hexagonal InTe (indium monotelluride) in #194
functional: PBE+D3(BJ)
remark: doubtful: the gap is so narrow that the bands may be inverted
harmonic average of the effective mass of holes over crystal directions: 0.096 m_0
lab value: InTe (tetragonal, I4/mcm): hole mass 0.26 m_e

cubic Al₃InP₄ in #215, (001) plane strained biaxially by -0.5%
functional: DFT (PBEsol)
harmonic average of the effective mass of holes over crystal directions: 0.356 m_0
energy relative to the unstrained structure: 0.411 meV atom⁻¹
average in-plane normal stress (+ tensile, − compressive): -0.589 GPa

CsGeFI2 in P4/mmm
functional: DFT (PBEsol)
harmonic average of the effective mass of holes over crystal directions: 0.070 m_0
Voigt–Reuss–Hill shear modulus: 15.47 GPa
Hill-averaged Young's modulus: 39.37 GPa
C11: 58.10 GPa
C12: 6.16 GPa

orthorhombic Sn₃GeO₈ in #71, (100) plane strained biaxially by +1%
functional: DFT (PBEsol)
harmonic average of the effective mass of holes over crystal directions: 1.396 m_0
energy relative to the unstrained structure: 1.855 meV atom⁻¹
average in-plane normal stress (+ tensile, − compressive): 2.876 GPa

In8P7As in Cm, -3% biaxial strain in the (010) plane
functional: DFT (PBE)
harmonic average of the effective mass of holes over crystal directions: 0.117 m_0
energy relative to the unstrained structure: 18.11 meV atom⁻¹
average in-plane normal stress (+ tensile, − compressive): -3.644 GPa

rock-salt thallous chloride
functional: DFT (PBE)
harmonic average of the effective mass of holes over crystal directions: 0.525 m_0
lab value: TlCl (Pm-3m): hole mass 0.98 m_e (along perpendicular to [100], polaron mass, X point, perpendicular to 100, cyclotron resonance)

tetragonal PbSrTi₂O₆ in #99
functional: revPBE
harmonic average of the effective mass of holes over crystal directions: 1.523 m_0

rhombohedral Li₂TaNbO₆ in #146, uniaxial [0001] strain of -1%
functional: DFT (PBEsol)
harmonic average of the effective mass of holes over crystal directions: 2.232 m_0
energy relative to the unstrained structure: 0.720 meV atom⁻¹
σ_uniaxial (tensile > 0): -2.123 GPa

cubic K2SnCl6 in Fm-3m
functional: TPSS
remark: doubtful
harmonic average of the effective mass of holes over crystal directions: 1.789 m_0

sapphire (aluminium oxide), (0001) plane strained biaxially by -1.2%
functional: optB88-vdW
harmonic average of the effective mass of holes over crystal directions: 3.402 m_0
energy relative to the unstrained structure: 4.221 meV atom⁻¹
average in-plane normal stress (+ tensile, − compressive): -6.509 GPa

tetragonal GeSi₅N₈ in #82, (110) plane strained biaxially by +1%
functional: r2SCAN meta-GGA
remark: doubtful
harmonic average of the effective mass of holes over crystal directions: 1.367 m_0

monoclinic Tl₂BiSbTe₄ in #12
functional: DFT (PBEsol)
remark: doubtful: the gap is so narrow that the bands may be inverted
harmonic average of the effective mass of holes over crystal directions: 0.118 m_0

orthorhombic HfSi₂O₆ in #21
functional: GLLB-SC
remark: doubtful
harmonic average of the effective mass of holes over crystal directions: 2.547 m_0

rhombohedral Sc₂BiFeO₆ in #146
functional: DFT (PBEsol)
remark: doubtful
harmonic average of the effective mass of holes over crystal directions: 2.393 m_0

edgarbaileyite (Hg₆Si₂O₇), uniaxial [010] strain of +0.5%
functional: DFT (PBE)
harmonic average of the effective mass of holes over crystal directions: 0.674 m_0

monoclinic Sc₂InGa₃N₆ in #6, (001) plane strained biaxially by +1%
functional: DFT (PBEsol)
remark: doubtful: the gap is so narrow that the bands may be inverted
harmonic average of the effective mass of holes over crystal directions: 0.544 m_0

monoclinic In₄PAs₃ in #8
functional: LAK
harmonic average of the effective mass of holes over crystal directions: 0.108 m_0

trigonal Mo₂Se₃Te in #156, (0001) plane strained biaxially by +1.5%
functional: DFT-LDA
harmonic average of the effective mass of holes over crystal directions: 0.994 m_0
energy relative to the unstrained structure: 5.777 meV atom⁻¹
average in-plane normal stress (+ tensile, − compressive): 3.076 GPa

K2PdBr4 in P4/mmm
functional: DFT (PBE)
remark: doubtful
harmonic average of the effective mass of holes over crystal directions: 3.703 m_0

orthorhombic BaCaTi₂O₆ in #63
functional: DFT (PBE)
remark: doubtful
harmonic average of the effective mass of holes over crystal directions: 2.090 m_0

Zn4SnSiO8 in F-43m, +2.4% shear strain between [110] and [001]
functional: r2SCAN meta-GGA
remark: doubtful
harmonic average of the effective mass of holes over crystal directions: 2.369 m_0

cubic Sr₂HfSiO₆ in #225
functional: DFT (PBEsol)
remark: doubtful
harmonic average of the effective mass of holes over crystal directions: 1.130 m_0

monoclinic RbKLa₂Se₄ in #12
functional: DFT (PBE)
harmonic average of the effective mass of holes over crystal directions: 0.636 m_0

Pb2SnHfS6 in Amm2, on the lattice of Pb2SnTiS6
functional: DFT (PBE)
remark: doubtful
harmonic average of the effective mass of holes over crystal directions: 1.639 m_0